Calculated properties

Compound	Case	Method	Remark	Nuclear quadrupole coupling constant C_Q of ⁶⁷Zn [MHz]
a-InGaZnO4 obtained at a quenching rate of 3 K ps⁻¹	Zn atom (bonded to 4 O at 1.91 to 2.12 Å), defect-free, quenched sample 7	LAK on r²SCAN geometries	such values missed their lab check; a learned potential made the glass; the sign means little, as η is near 1	23.1